Computed values

interstitial O near the interface of monoclinic HfO2(001) on amorphous SiO2 (5.5 Å into the amorphous SiO2 from interface 1, bonded to 1 O at charge +2, bonded to 2 Si at charge -2) was studied in HISS (remark: one site in one model; a metastable level in HSE06; includes a wider rearrangement of the stack; the defect moves or rebonds away from this site; its depth differs with its charge; the same calculation in HSE06 missed its lab check), where its (+2/+1) charge transition level above the VBM of monoclinic HfO$_2$ equals 2.99 eV and its (0/-1) charge transition level above the VBM of monoclinic HfO$_2$ equals 4.03 eV.